{"formula": "bare Mo(110)", "case": "surface Mo atom (bonded to H and 10 Mo, and to C of the adsorbate; level with the adsorbate-free surface's top heavy atom) beside reacted thiophene (rearranged), coverage 0.89 per nm²", "xc": "r2SCAN on r2SCAN+rVV10 geometries", "remark": "other products may be lower", "ground-state partial charge on Mo from Bader analysis [e]": 0.16, "Bader charge of Mo with the core hole (hole charge included) [e]": -0.28}